Computed values

When [AsO$_3$(C$_2$H$_3$O$_2$)]²⁻ in aqueous solution (tetrahedral, singlet, ligand bound by 1 carboxyl O; ligand, in any protonation state: acetate) is calculated with ωB97M-V/SMD//B3LYP-D4 with 12 explicit outer waters, the summed IAO partial charge of the outer waters is -0.67 e.

When [Au(C$_3$H$_2$O$_4$)(OH)]²⁻ in aqueous solution (linear, singlet, ligand bound by 1 carboxyl O; ligand, in any protonation state: malonate) is calculated with ωB97M-V/SMD//B3LYP-D4 with 12 explicit outer waters, the summed IAO partial charge of the outer waters is -0.61 e.